Computed values

HSE06 on r2SCAN+rVV10 geometries run on unsupported 8-cation-layer (110) slab cleaved from ferroelectric o-ZrO₂ (Pca21), polar axis: c, surface substitution: O by NH, 1 per face, cell area: 37 Å² (remark: not checked against measurements; sensitive to the arrangement of H) finished: abs. face-to-face vacuum-level offset = 0.00 eV, Δ(E_vac − E_VBM) relative to the bare film (bulk VBM, mean of the two faces) = -0.09 eV